DFT results

When ordered Ba0.25Ca0.75Se (P4/mmm) (under an applied pressure of 2 GPa) is calculated with HSE06, the theoretical smallest direct gap is 2.729 eV. When Hf2ZrTiO8 (Cmm2) is calculated with MS-PBEl, the theoretical smallest direct gap is 2.929 eV. We ran CAM-B3LYP+SOC on Sb2O5 (Fdd2) (biaxial ε_∥ = -2%, (001) plane) and found that its theoretical smallest direct gap is 6.047 eV. We ran r2SCAN+D3(BJ) on Bi4Sb2S3 (P-3m1) and found that its theoretical smallest direct gap is 0.777 eV.